{"formula": "InAl7N8", "sg": "Cm", "case": "Pd on In's site, an ordered alloy", "xc": "DD-RSH-CAM", "shortest Pd–N bond length, q = -1 [Å]": 2.11, "displacement of Pd from the lattice site in charge state -1 [Å]": 0.05, "shortest Pd–N bond length, q = -2 [Å]": 2.13, "displacement of Pd from the lattice site in charge state -2 [Å]": 0.31, "shortest Pd–N bond length, q = -3 [Å]": 2.12, "displacement of Pd from the lattice site in charge state -3 [Å]": 0.51}
{"formula": "orthorhombic Ta3N5", "sg": "Cmcm", "case": "Pd atom occupying a Ta lattice site, on the 4c site with 6 N neighbours at a mean 2.08 Å", "xc": "r2SCAN meta-GGA", "shortest Pd–N bond length, q = +3 [Å]": 2.03, "displacement of Pd from the lattice site in charge state +3 [Å]": 0.84, "shortest Pd–N bond length, q = -1 [Å]": 2.03, "displacement of Pd from the lattice site in charge state -1 [Å]": 0.04, "shortest Pd–N bond length, q = -2 [Å]": 1.98, "displacement of Pd from the lattice site in charge state -2 [Å]": 0.14}